Sn3N4 [I-43d] by GLLB-SC (remark: doubtful) => hole mass (harmonic mean over directions) 0.950 m_e
VTa3O10 [No. 6] by MACE-MPA-0 (machine-learned potential) => lowest optical phonon at the zone centre (negative if imaginary) -124.3 cm⁻¹
CoFeLi2P2 [No. 115], +1% equibiaxial strain in (001) by DFT (PBE) => energy relative to the unstrained cell 1.744 meV/atom, mean in-plane stress, positive in tension 2.311 GPa
Si [C2/m] by PBE0@PBE => computed band gap 1.37 eV; vs lab value: Si (Fd-3m): band gap 1.11 eV (300 K)